Computed values

Task: estimate the DFT-HSE06 result for a Si vacancy with added H near the interface of SiO2 on Si(001) (model 3) (3.4 Å deep in Si, measured from interface 1) (remark: one site in one model; one charge is only metastable; includes a wider rearrangement of the stack; this method missed its lab check).
Answer: -1/-2 trap level above the silicon valence band edge 1.52 eV

Task: estimate the DFT-HSE06 result for a near-interface Si dangling-bond defect backed by one N and two C at nitrided SiO₂ on 4H-SiC(11-20) (0.6 Å into the 4H-SiC from interface 2, total charge 0, reaction: Si• + H2 → Si-H + H) (remark: one path at one site in one model; this method missed its lab check).
Answer: EIS relative to neutral DB + H2(g) 0.45 eV and reaction energy from isolated reactants to isolated products 0.62 eV

Q: What does DFT (LDA) give for magnesium and silicon co-doped zinc blende GaN, 16.7 at.% Mg and 16.7 at.% Si on the cation sublattice (0 GPa, Ga32Mg8Si8N48 quasirandom supercell, single configuration) (remark: not checked against measurements)?
A: The relative energy with respect to the wurtzite phase is -4.5 meV per formula unit.

Q: What does DFT-r2SCAN give for an O atom (bonded to 1 In and 2 Ga; to 1 In, 2 Ga and 1 Zn without the defect; 2.49 Å from the defect) at an O vacancy holding one H (charge +1; as H on metal; the missing O was bonded to 2 In, 1 Ga and 1 Zn; nearest metals Ga at 1.7 Å, In at 2.4 Å, Zn at 2.6 Å, In at 2.8 Å and Zn at 3.2 Å) in amorphous InGaZnO4 (remark: not checked against measurements; a learned potential made the glass; without the cell's charged background, about 0.2 eV higher per unit of positive charge; with the core hole its sign may differ)?
A: The initial-state O 1s binding energy relative to the average for oxygen in the defect-free film is 0.34 eV and the initial-state O 1s core-level binding energy shift relative to the same atom in the defect-free structure is -0.06 eV.

Task: estimate the DFT-r2SCAN result for the Σ77 (8-23)[11-2] symmetric tilt grain boundary in fcc Ir (remark: not checked against measurements).
Answer: work of separation, W_sep 4.68 J/m^2

Task: estimate the LAK on r2SCAN geometries result for an O atom (bonded to 1 In and 2 Ga at 1.84 to 2.11 Å) in a-In–Ga–Zn–O with cation ratio In:Ga:Zn = 2:2:1 (defect-free, melt-quenched sample 4) (remark: such values missed their lab check; a learned potential made the glass).
Answer: ¹⁷O quadrupolar coupling constant C_Q 6.29 MHz

Q: What does DFT-r2SCAN give for Sn_Ga with added H near the a-HfO2/a-InGa3Zn2O8 interface (distance from interface 1 into the amorphous InGa3Zn2O8: 6.3 Å) (remark: one site in one model; not checked against measurements)?
A: The binding energy (positive if bound) relative to interstitial H 4.9 Å into the amorphous InGa3Zn2O8, Fermi level at the VBM of amorphous InGa3Zn2O8 is -0.28 eV, the E_bind (> 0 if bound) relative to interstitial H 4.9 Å into amorphous InGa3Zn2O8, EF at mid-gap (a-InGa3Zn2O8) is -0.28 eV and the binding energy relative to interstitial H 4.9 Å into amorphous InGa3Zn2O8, bound positive, Fermi level at the amorphous InGa3Zn2O8 conduction band edge is -0.28 eV.

Q: What does r2SCAN on HSE06 geometries give for Au on Si's site next to N on Si's site in diamond cubic Si (Fd-3m) (charge 0, spin 1, about C3v symmetry) (remark: the ground state is unsure)?
A: The N↑ − N↓ summed over all Au atoms is 0.37 electrons, the N↑ − N↓ summed over all N atoms is 0.01 electrons and the N↑ − N↓ summed over all Si atoms is 1.61 electrons.

Task: estimate the ωB97X-D3(BJ) result for gaseous C2H3⁻ (singlet, anion of: vinyl radical).
Answer: Hirshfeld charge summed over the atoms of the CH moiety -0.62 e and Hirshfeld charge summed over the atoms of the CH2 moiety -0.38 e

Q: What does DD-r2SCAN give for carbon at an interstitial site (C(i)) in beta-Si3N4 (total spin moment of 2 μB in the 0 charge state and 1 μB in the -1 charge state) (remark: such barriers missed their lab check, and real ones can be far lower)?
A: The Eb,p (classical, CC diagram, q = -1 before capture) is 0.97 eV and the non-radiative hole-capture barrier by Marcus theory, starting from charge state -1 is 0.41 eV.

Q: What does ωB97X-D3(BJ) give for gaseous CoF4⁻ (quintet, anion of: cobalt tetrafluoride)?
A: The vibrational zero-point energy is 0.193 eV, the lowest normal-mode frequency (harmonic) is 44 cm-1 and the largest harmonic wavenumber is 635 cm-1.

Task: estimate the rev-vdW-DF2 result for CH3CH2O* on PhEt-covered Ru(0001) (1.3 PhEt nm⁻²) (1.59 nm² cell, PhEt: ethylbenzene).
Answer: smallest bond length between O of the adsorbate and Ru of the surface 2.16 angstrom, intra-adsorbate C–H bond length 1.10 angstrom, adsorbate C–C bond length 1.51 angstrom and intra-adsorbate C–O bond length 1.44 angstrom

Q: What does ωB97X-D3(BJ) give for gaseous ZnH(SMe)⁻ (doublet, anion of: hydrido(methanethiolato)zinc)?
A: The Hirshfeld atomic charge of Zn is -0.16 e, the q_Hirshfeld(terminal H on central Zn) is -0.26 e, the Hirshfeld charge on the methanethiolato ligand is -0.58 e, the Hirshfeld ρs(Zn) is 0.73, the integrated spin density on the monoatomic H ligand of the central Zn (Hirshfeld partitioning) is 0.09 and the Hirshfeld spin population on the methanethiolato ligand is 0.18.

Q: What does rev-vdW-DF2 with HSE06 band edges give for substitutional sodium on the molybdenum site (Na(Mo)) in molybdenite (MoS2) (P6_3/mmc) (Δμi = 0 for all elements, relative to the elemental phases) (remark: not checked against measurements)?
A: The E_form (EF at midgap) is 5.06 eV and the defect charge state q (EF at midgap) is -1 e.

Task: estimate the r2SCAN+rVV10 result for the etch step (*O)2SiF2 + PF5(g) → (*O)SiF3 + *OPF4 (PF5 breaking the Si-O back bond) on α-quartz SiO2(0001) slab at a geminal hydroxyl coverage of 9.7 OH/nm² (simulation cell of 1.44 nm²) (remark: charges from the smooth valence density).
Answer: Bader charge on the reacting O in the TS -1.55 e, Bader charge on the reacting Si in the TS 3.27 e, Bader charge on the reacting P in the TS 3.85 e and Bader charge on the reacting F in the TS -0.82 e

Q: What does rev-vdW-DF2 give for the Hf_Mo substitutional defect in the outermost plane of the stepped Mo(321) facet?
A: The height h of Hf above the top atoms of the bare surface is 0.26 angstrom, the Hf off-centering distance is 0.27 angstrom, the shortest d(Hf–Mo) is 2.76 angstrom, the net Bader charge of Hf is 0.74 e and the maximal displacement magnitude among host atoms is 0.06 angstrom.

Task: estimate the transition-state theory on optB88-vdW//r2SCAN+rVV10 (no better than guessing on published processes) result for the initial uptake of tricarbonyl(1,3-cyclohexadiene)ruthenium after the inhibitor butanal (100 Pa; a layer with a one-molecule gap in each cell wherever it stays) on bare TiN(100) versus amorphous Si3N4 with 4.3 NH2 and 4.3 NH per nm² (precursor at 10 Pa) (remark: r2SCAN+rVV10 missed its lab check on sticking probabilities; first steps on ideal surfaces, not a film's selectivity; one patch of a glass that a learned potential made; the limits are for a further step that takes 1 s or no time; the slab has a lower form; this approach missed its lab check on selectivity; uptake on TiN(100) is rough).
Answer: log₁₀ of uptake rate on TiN(100) over Si3N4 (lower limit, 150 °C) -9.1, log₁₀ of uptake rate on TiN(100) over Si3N4 (lower limit, 250 °C) -7.6, upper limit of the common logarithm of the ratio of the uptake rate on the (100) surface of TiN to that on Si3N4 at 150 °C -7.4 and upper limit of the common logarithm of the ratio of the uptake rate on the (100) surface of TiN to that on Si3N4 at 250 °C -6.4

Q: What does a collision-limit estimate on CCSD(T)//PBE0-D3(BJ) give for the gas-phase reaction TaCl4Br → TaCl4 + Br (remark: not checked against measurements)?
A: The maximum possible log10 k∞ at 200 °C, k∞ in s⁻¹ is -14.3, the maximum possible log10 k∞ at 300 °C, k∞ in s⁻¹ is -8.9 and the maximum possible log10 k∞ at 400 °C, k∞ in s⁻¹ is -5.1.

Task: estimate the PBE0-D3(BJ) result for the gas-phase reaction TaH3Cp2 → TaH3Cp + Cp (remark: not checked against measurements).
Answer: molar enthalpy of reaction at 298 K 463.1 kJ/mol and molar reaction entropy at 298 K, 1 bar 237 J/(mol K)

Task: estimate the r2SCAN+rVV10 result for a substrate-free ultrathin film of anatase-type TiO2 (parent space group I41/amd, (112) orientation, 6 cation layers) (O → 2 F substitution, 1 per 29 Å² on each side) (remark: not checked against measurements).
Answer: interlayer relaxation between cation layers 1 and 2 relative to the bulk (numbered from the surface, averaged over both faces) -0.3 %, interlayer relaxation between cation layers 2 and 3 relative to the bulk (numbered from the surface, averaged over both faces) 0.1 % and interlayer relaxation between cation layers 3 and 4 relative to the bulk (numbered from the surface, averaged over both faces) -0.1 %

Task: estimate the LAK on r2SCAN geometries result for a Ga atom (bonded to 5 O; 3.18 Å from the defect) at an O vacancy (charge +2; the missing O was bonded to 1 In and 2 Ga; nearest metals In at 2.1 Å, Ga at 2.2 Å, Ga at 2.3 Å, Ga at 2.7 Å and Ga at 3.2 Å) in a-InGaO (In:Ga = 1:1) (remark: such values missed their lab check; a learned potential made the glass; includes a lasting rearrangement of the glass).
Answer: gallium-71 quadrupolar coupling C_Q 25.9 MHz

Task: estimate the HISS result for a hafnium interstitial (Hf(i)) in m-HfO2 (spin magnetic moments of 1 and 0 μB in charge states +1 and 0, respectively, metastable in charge state +1) (remark: such values missed their lab check).
Answer: relaxation energy in charge state +1, from the equilibrium geometry of charge state 0 0.84 eV, Huang-Rhys parameter for charge state +1, from the relaxed geometry of charge state 0 31, 1D effective phonon energy ħΩ, charge +1, +1/0 CCD 20 meV, relaxation energy in charge state 0, from the equilibrium geometry of charge state +1 0.76 eV, Huang-Rhys parameter for charge state 0, from the relaxed geometry of charge state +1 27 and 1D effective phonon energy ħΩ, charge 0, +1/0 CCD 21 meV

Q: What does DFT-PBEsol give for W (Im-3m) (under (001)[100] shear, all other stress components relaxed) (remark: not checked against measurements)?
A: The engineering shear strain γm corresponding to the stress maximum is 23.5 %.

Q: What does r2SCAN+rVV10//rev-vdW-DF2 give for CN* → C* + N* on Ni/Si-terminated NiSi(111) (remark: the same calculation in rev-vdW-DF2 missed its lab check)?
A: The intrinsic activation energy of the surface step, from the adsorbed reactant is 1.33 eV.

Q: What does RPBE give for a Si dangling bond (backed by three Si, a centre of the Pb family) near the interface of SiO2 on pseudomorphic Si0.75Ge0.25(110) with the in-plane lattice constant of Si (0.9 Å into the Si0.75Ge0.25 from interface 1, total charge 0, reaction: Si• + H2 → Si-H + H) (remark: one path at one site in one model; the released atom ends up bonded, not free; the products have a lower arrangement; the same calculation in HSE06 missed its lab check)?
A: The back-reaction barrier, Eb,rev is 0.54 eV.

Q: What does harmonic transition-state theory on optB88-vdW//rev-vdW-DF2 give for C2* → 2 C* on the Si-terminated CoSi2(111) surface (remark: the same calculation in rev-vdW-DF2 missed its lab check on barriers; the surface itself rearranges; the saddle has no imaginary mode on a rigid slab; the barrier may be too low, as DFT didn't follow the whole path)?
A: The log10 of the site-normalized backward rate constant in s⁻¹ at unit coverages, 300 °C is 7.4.

Task: estimate the PBE0-D3(BJ)/SMD//B3LYP-D4 with no outer waters result for the aqueous conversion of [Co(C2H7NO)(H2O)4]²⁺ (octahedral, quartet, ligand bound by 1 alcohol OH and 1 amine N, protonated at coordinated alcohol O) to [Co(C2H7NO)(H2O)3]²⁺ (trigonal bipyramidal, quartet, ligand bound by 1 alcohol OH and 1 amine N, protonated at coordinated alcohol O) (balanced by liquid water; ligand, in any protonation state: ethanolamine) (remark: not checked against measurements).
Answer: standard Gibbs energy change at 25 °C 16.7 kJ/mol

Q: What does r2SCAN+rVV10 give for monoclinic (P21/c) ZrO2 with Sc on 6.25% of the cation sites and compensating vacancies on 1.56% of the O sites (clamped to the polar phase's (001) plane at +3% biaxial strain, in its own lowest orientation, one quasi-random Zr30Sc2O63 cell) (remark: not checked against measurements)?
A: The ΔE vs. polar Pca21 film is -97.5 meV per formula unit.

Task: estimate the PBE0-D3(BJ)//ωB97X-D3(BJ) result for gas-phase negative ion formation via e⁻ + CHF2CHF → C2HF3⁻ + H (parent molecule: 1,2,2-trifluoroethyl radical) (remark: not checked against measurements).
Answer: thermochemical threshold at 0 K 2.45 eV

Q: What does B2GP-PLYP-D3(BJ)//ωB97X-D3(BJ) give for the gas-phase dissociation SnMe3I → SnMe2I + CH3 (remark: not checked against measurements)?
A: The D_0 is 2.83 eV.

Q: What does ωB97M-V/SMD//B3LYP-D4 give for the scission of the Si-N bond of Si(OH)3-NHSiF3 (a Si3N4 model cluster) by OH⁻ in aqueous solution (3 additional explicit water molecules, 1 M etchant, associative mechanism) (remark: this method missed its lab check)?
A: The Gibbs free energy change from the separated reactants to the product complex at 25 °C is -39.7 kJ/mol.

Q: What does DFT-r2SCAN give for ZrO2:Ge (Pca2₁, Ge on 3.12% of cation sites) (0 GPa, Zr31GeO64 quasirandom supercell, single configuration) (remark: not checked against measurements)?
A: The direction-averaged optical permittivity is 5.01.